PET-OMat-S (machine-learned potential) predicts that a freestanding sheet of antimony trisulfide (both in-plane lattice constants changed by -1%) has a frequency of the lowest Γ-point optical mode (negative values denote imaginary frequencies) of 47.43 1/cm.
DFT (PBEsol) gives ZnGeN2 (R3m) (+1% uniaxial strain along [0001]) a frequency of the lowest Γ-point optical mode (negative values denote imaginary frequencies) of 120.3 1/cm.
r2SCAN meta-GGA predicts that LaRu3Si2 (lanthanum ruthenium silicide) (P6/mmm) (remark: doubtful: it relaxed to a cell whose proportions differ from the given one's by over 8%) has a frequency of the lowest Γ-point optical mode (negative values denote imaginary frequencies) of 63.58 1/cm.
DFT (PBE) predicts that K2NaCl3 (potassium sodium chloride) (P-3m1) (-1.2% equibiaxial strain in (0001)) has a frequency of the lowest Γ-point optical mode (negative values denote imaginary frequencies) of 72.21 1/cm, an average high-frequency dielectric constant of 2.377, a zero-frequency electronic refractive index (directional average) of 1.542 and an extraordinary minus ordinary refractive index of 0.006.
PET-OMAD-S (machine-learned potential) gives Ta3Al5 (Pmmm) a frequency of the lowest Γ-point optical mode (negative values denote imaginary frequencies) of 108.7 1/cm.
PET-OMat-S (machine-learned potential) predicts that PtCu6 (R-3m) has a frequency of the lowest Γ-point optical mode (negative values denote imaginary frequencies) of 41.24 1/cm.
MACE-MPA-0 (machine-learned potential) gives cubic GeTiO3 a frequency of the lowest Γ-point optical mode (negative values denote imaginary frequencies) of -269.7 1/cm.
PET-OMat-S (machine-learned potential) predicts that ZnPb3SSe3 (R3m) has a frequency of the lowest Γ-point optical mode (negative values denote imaginary frequencies) of 10.61 1/cm.